DFT results

Crystal & Symmetry & System & Functional & Remark & Result & lab value \\
\hline
In$_{2}$AlP$_{3}$ (indium aluminum phosphide) & Imm2, No. 44 & - & r2SCAN meta-GGA & - & total magnetic moment per atom 0.00 μ_B/atom & - \\
BaIn$_{2}$P$_{2}$ (barium indium phosphide) & P2$_{1}$/m, No. 11 & - & r²SCAN+rVV10 & - & density 5.24 g/cc; decomposition energy (negative if stable) -15 meV/atom; crystal binding energy relative to isolated atoms 3.69 eV/atom & - \\
Tl8S3I2 & C2/m & - & HSE06 hybrid DFT & - & calculated direct gap E$_{g}$^dir 1.46 eV & - \\
LaPdPtGa2 & P4/nmm & - & r2SCAN meta-GGA & - & heat of formation -1.00 eV/atom & - \\
CaTi2O4-type Fe$_{3}$O$_{4}$ & - & u: 6.2, double counting: following, bands: pbesol, kelvin: 600 & PBEsol+DMFT at 600 K with U = 6.2 eV, paramagnetic & probably too wide & charge gap of the paramagnetic DMFT solution 3.18 eV & - \\
ordered Hf$_{0.5}$Ti$_{0.5}$O$_{2}$ & P2$_{1}$2$_{1}$2, No. 18 & - & r2SCAN meta-GGA & - & density 7.15 g/cc; decomposition energy (negative if stable) 44 meV/atom; crystal binding energy relative to isolated atoms 7.25 eV/atom & Hf0.5Ti0.5O2 (Pbcn): density 7.21 g/cm³ \\
LiV(PO4)(OH) & P-1 & - & r²SCAN+U+rVV10 & - & heat of formation -2.37 eV/atom & - \\
SrCrF$_{4}$ (strontium chromium fluoride) & I4/mcm, No. 140 & - & r²SCAN+U & the magnetic order is undecided & maximum local magnetic moment 3.07 μ_B; saturation magnetisation μ_0M_s 0.53 T; min(E$_{non}$-FM) − E$_{FM}$ 0.0 meV per magnetic atom & - \\
Sr$_{3}$NiNb$_{2}$O$_{9}$ (strontium nickel niobium oxide) & P$\bar{3}$m1, No. 164 & - & r2SCAN meta-GGA & - & V/N 12.7 Å^3/atom & - \\
Ti$_{2}$SnO$_{6}$ (titanium tin oxide) & P$\bar{3}$1m, No. 162 & - & r2SCAN meta-GGA & - & total magnetic moment per atom 0.00 μ_B/atom & - \\
WOsB$_{4}$ (tungsten osmium boride) & P$\bar{6}$m2, No. 187 & - & r2SCAN meta-GGA & - & heat of formation -0.30 eV/atom & - \\
Ti$_{2}$NbPd intermetallic & Fm$\bar{3}$m, No. 225 & (210) surface plane & r2SCAN meta-GGA & - & surface energy σ 2.20 J m⁻² & - \\
Ba$_{2}$ZnF$_{6}$ (barium zinc fluoride) & I4/mmm, No. 139 & - & HSE06 hybrid DFT & - & calculated direct gap E$_{g}$^dir 8.12 eV & - \\
Y2Rh3Al9 & Cmcm & - & r2SCAN meta-GGA & - & calculated VBM–CBM gap 0.00 eV & - \\
LiCuGe & P-6m2 & - & r2SCAN meta-GGA & - & total magnetic moment per atom 0.00 μ_B/atom & - \\
HfTi3O8 & P2/c & - & HSE06 hybrid DFT & - & heat of formation -3.28 eV/atom & - \\
CsCl-type FeAl & - & spin-paired calculation & r2SCAN meta-GGA & - & density 5.99 g/cc; crystal binding energy relative to isolated atoms 4.20 eV/atom; DOS at E$_{F}$ 1.362 per eV per atom & FeAl (Pm-3m): density 5.56 g/cm³ \\
ScTiAs (scandium titanium arsenide) & P4/nmm, No. 129 & - & r2SCAN meta-GGA & - & calculated VBM–CBM gap 0.00 eV & - \\
BaSn$_{3}$S$_{4}$ (barium tin sulfide) & Pm, No. 6 & (11$\bar{1}$) surface plane & r²SCAN+rVV10 & - & surface energy σ 0.43 J m⁻² & - \\
Ca$_{5}$V$_{3}$O$_{12}$ (calcium vanadium oxide) & Pnma, No. 62 & (100) surface plane & r2SCAN meta-GGA & - & surface energy σ 0.71 J m⁻² & - \\
rhombohedral Ni$_8$TmLi$_3$ & R3m & - & the RPA on the volume (on r²SCAN's orbitals) & - & volume in the random-phase approximation 13.13 Å^3/atom & - \\
ScMo$_{2}$O$_{6}$ (scandium molybdenum oxide) & P2$_{1}$/c, No. 14 & - & r2SCAN meta-GGA & - & G-modulus 109 GPa; elastic modulus 281 GPa & - \\
GdFe$_{2}$B$_{2}$ (gadolinium iron boride) & I4/mmm, No. 139 & - & r2SCAN meta-GGA & - & maximum local magnetic moment 7.12 μ_B; saturation magnetisation μ_0M_s 0.80 T; spin polarization ratio at the Fermi energy (absolute value) 28 %; min(E$_{non}$-FM) − E$_{FM}$ -36 meV per magnetic atom & - \\
CuRuO$_{4}$ (copper ruthenium oxide) & Cmmm, No. 65 & - & HSE06 hybrid DFT & - & total magnetic moment per atom 0.00 μ_B/atom & - \\